Formula & Case & Theory & Remark & Total arsenic spin population [electrons] & Total gallium spin population [electrons] & Total sulfur spin population [electrons] \\
\hline
gallium arsenide & S–Ga complex (S_As–Ga_As), defect charge +1, total spin 1, approximate point group Cs & PBEsol on HSE06 geometries & the ground state is unsure & 0.94 & 1.06 & 0.01 \\